DFT results

| Compound | Space group | Functional | Average distance from Rb to its 14 nearest neighbors [Å] |
|---|---|---|---|
| rubidium sodium copper phosphide (RbNaCuP) | P2$_1$/m, #11 | DFT-PBEsol | 3.611 |